| crystal | case | theory | remark | Bader charge of the molecule [e] | longest bond length in the molecule [Å] | largest displacement of an atom of the glass [Å] | strain energy of the glass [eV] |
|---|---|---|---|---|---|---|---|
| amorphous-phase Y2Si2O7 | one H2O molecule, at one cell's bottleneck, in a ring of 3 Y, 3 Si and 6 O atoms, centred 1.95 Å from the nearest atom of the undisturbed glass, closest contact H to O 1.47 Å, at the transition state | r2SCAN+rVV10 | a learned potential made the glass; for the intact gas, which may also react with the glass; a lower path may be missing | -0.06 | 1.002 | 0.40 | 1.12 |